Task: estimate the RPBE//rev-vdW-DF2 result for the reaction Mo(N(CH3)2)4* + O* → Mo(CH3NCH2)(N(CH3)2)3* + OH* on Mo(110) precovered with 9.1 O per nm² (1.75 nm² surface supercell).
Answer: activation energy E$_{a}$ (reference: reactants adsorbed separately) 1.29 eV

Q: What does rev-vdW-DF2 give for the reaction CoCp(CO)2* + O* → Co(cyclo[CCHCHCHCH])(CO)2* + OH* on Co(0001) (remark: this method missed its lab check)?
A: The activation energy E$_{a}$ (reference: reactants adsorbed separately) is 1.25 eV.

Task: estimate the rev-vdW-DF2 result for the reaction Ir(EtCp)(cod)* + O* → Ir(cod)* + cyclo[C(CH2CH3)(O)CHCHCHCH]* on Ir(111) precovered with 5.0 O per nm² (1.61 nm² cell, cod: 1,5-cyclooctadiene) (remark: this method missed its lab check on clean surfaces' barriers; only an estimate, as no saddle converged; DFT didn't follow the whole path).
Answer: activation energy E$_{a}$ (reference: reactants adsorbed separately) 1.97 eV

Q: What does optB88-vdW//rev-vdW-DF2 give for the reaction HI* + Cl* → HCl* + I* on W(110) (remark: the same calculation in rev-vdW-DF2 missed its lab check)?
A: The activation energy E$_{a}$ (reference: reactants adsorbed separately) is 0.21 eV.

Q: What does RPBE//rev-vdW-DF2 give for the surface reaction CH$_{2}$CHCHCHO(ads) + O(ads) → CH$_{2}$CHCHCO(ads) + OH(ads) on Ru(0001)?
A: The activation energy E$_{a}$ (reference: reactants adsorbed separately) is 1.45 eV.

Q: What does rev-vdW-DF2 give for the reaction NH3* + O* → NH2* + OH* on Al/Sc-terminated Al3Sc(111) (remark: this method missed its lab check)?
A: The activation energy E$_{a}$ (reference: reactants adsorbed separately) is 1.21 eV.

Q: What does rev-vdW-DF2 give for the surface reaction CH$_{3}$C(N)CH$_{2}$O(ads) + O(ads) → CH$_{3}$C(N)CHO(ads) + OH(ads) on Cu(111) (remark: this method missed its lab check)?
A: The activation energy E$_{a}$ (reference: reactants adsorbed separately) is 0.71 eV.

Task: estimate the optB88-vdW//rev-vdW-DF2 result for AlH$_{3}$Cl(a) + Cu(a) → AlH$_{2}$Cl(a) + CuH(a) on θ-CuAl$_{2}$(001) (Al-terminated) (remark: the same calculation in rev-vdW-DF2 missed its lab check; the surface itself rearranges; the saddle has no imaginary mode on a rigid slab).
Answer: activation energy E$_{a}$ (reference: reactants adsorbed separately) 0.27 eV

Q: What does rev-vdW-DF2 give for the reaction WF$_{6}$* + H* → WF$_{5}$* + HF* on Si-terminated tetragonal WSi$_{2}$(112) (remark: this method missed its lab check; only an estimate, as no saddle converged; further bonds break past the saddle)?
A: The activation energy E$_{a}$ (reference: reactants adsorbed separately) is 1.48 eV.

Q: What does optB88-vdW//rev-vdW-DF2 give for RhCl3* + B* -> RhCl2* + BCl* on Rh (111) (remark: the same calculation in rev-vdW-DF2 missed its lab check)?
A: The activation energy E$_{a}$ (reference: reactants adsorbed separately) is 0.46 eV.

Q: What does RPBE//rev-vdW-DF2 give for the reaction Ni(EtCp)2* + H* → Ni(EtCp)* + EtCpH* on Al/Ni-terminated NiAl(110) (EtCpH: 1-ethylcyclopentadiene) (remark: the path may rise further; only an estimate, as no saddle converged)?
A: The activation energy E$_{a}$ (reference: reactants adsorbed separately) is 1.47 eV.

Task: estimate the r2SCAN+rVV10//rev-vdW-DF2 result for the reaction AlH(CH3)2* + TaI5* → AlH(CH3)2I* + TaI4* on Al-terminated Al3Ta(110) (remark: the same calculation in rev-vdW-DF2 missed its lab check; only an estimate, as no saddle converged).
Answer: activation energy E$_{a}$ (reference: reactants adsorbed separately) 0.71 eV